Simulation summary

Task: estimate the r2SCAN meta-GGA result for Ti3Sc4O12 [#1].
Answer: rms displacement along one axis at 298 K (Sc) 0.068 Å, rms displacement along one axis at 298 K (Ti) 0.068 Å and rms displacement along one axis at 298 K (O) 0.076 Å

Task: estimate the r2SCAN+rVV10 result for Te2Se [P63mc].
Answer: rms displacement along one axis at 298 K (Te) 0.133 Å and rms displacement along one axis at 298 K (Se) 0.130 Å

Task: estimate the r2SCAN+U result for FeCo3O8 [#9].
Answer: rms displacement along one axis at 298 K (Co) 0.058 Å, rms displacement along one axis at 298 K (Fe) 0.064 Å and rms displacement along one axis at 298 K (O) 0.072 Å

Q: What does r2SCAN meta-GGA give for silver(II) pyrosulfate (AgS2O7) [#2]?
A: The rms displacement along one axis at 298 K (Ag) is 0.122 Å, the rms displacement along one axis at 298 K (S) is 0.125 Å and the rms displacement along one axis at 298 K (O) is 0.155 Å.

Q: What does r2SCAN meta-GGA give for Sc2Cu2Ge4O13 [#11]?
A: The rms displacement along one axis at 298 K (Cu) is 0.096 Å, the rms displacement along one axis at 298 K (Sc) is 0.071 Å, the rms displacement along one axis at 298 K (Ge) is 0.072 Å and the rms displacement along one axis at 298 K (O) is 0.098 Å.

Q: What does r2SCAN+rVV10 give for TlV3O6(SeO3)2 [P63]?
A: The rms displacement along one axis at 298 K (Tl) is 0.203 Å, the rms displacement along one axis at 298 K (V) is 0.084 Å, the rms displacement along one axis at 298 K (Se) is 0.091 Å and the rms displacement along one axis at 298 K (O) is 0.105 Å.

Q: What does r2SCAN meta-GGA give for Cs2Ba2C3O9 [#199]?
A: The rms displacement along one axis at 298 K (Cs) is 0.148 Å, the rms displacement along one axis at 298 K (Ba) is 0.111 Å, the rms displacement along one axis at 298 K (C) is 0.114 Å and the rms displacement along one axis at 298 K (O) is 0.154 Å.

Task: estimate the r2SCAN+U result for dysprosium chromate(V) (DyCrO4) [#98].
Answer: rms displacement along one axis at 298 K (Dy) 0.068 Å, rms displacement along one axis at 298 K (Cr) 0.066 Å and rms displacement along one axis at 298 K (O) 0.095 Å

Task: estimate the r2SCAN meta-GGA result for PbB5O7F3 [Cmc21].
Answer: rms displacement along one axis at 298 K (Pb) 0.100 Å, rms displacement along one axis at 298 K (B) 0.095 Å, rms displacement along one axis at 298 K (O) 0.109 Å and rms displacement along one axis at 298 K (F) 0.140 Å

Task: estimate the r2SCAN meta-GGA result for SrPdSe2O6 [#15].
Answer: rms displacement along one axis at 298 K (Sr) 0.105 Å, rms displacement along one axis at 298 K (Pd) 0.096 Å, rms displacement along one axis at 298 K (Se) 0.102 Å and rms displacement along one axis at 298 K (O) 0.123 Å

Task: estimate the r2SCAN+rVV10 result for Zn2Cd2TeSe3 [#5].
Answer: rms displacement along one axis at 298 K (Cd) 0.137 Å, rms displacement along one axis at 298 K (Zn) 0.126 Å, rms displacement along one axis at 298 K (Te) 0.114 Å and rms displacement along one axis at 298 K (Se) 0.113 Å

Q: What does r2SCAN+rVV10 give for In2Mg3Se6 [#146]?
A: The rms displacement along one axis at 298 K (Mg) is 0.130 Å, the rms displacement along one axis at 298 K (In) is 0.124 Å and the rms displacement along one axis at 298 K (Se) is 0.123 Å.